DFT results

Compound	Functional	Interface dipole [eV]
bilayer with phosphorene on top of magnesium thioaluminate	r2SCAN+rVV10	0.119
cubic ZrRu(110)/rhombohedral CuRhO$_2$(10$\bar{1}$4)	r2SCAN+rVV10	-1.40
I41md NbAs(001) on I41/amd TiO2(112)	r2SCAN+rVV10	-0.94
orthorhombic V$_3$B$_4$(001)/cubic cobalt(II) oxide (100)	r2SCAN+rVV10	0.06
tetragonal barium titanate (100)/t-HfO$_2$(001)	r2SCAN+rVV10	-0.62
bilayer with lead iodide on top of zirconium nitride bromide	r2SCAN+rVV10	0.014
hexagonal BaAg$_5$(0001)/cubic boron arsenide (111)B	r2SCAN+rVV10	-1.67
cubic CoGa(110)/trigonal germanium dioxide (10$\bar{1}$1)	r2SCAN+rVV10	-0.37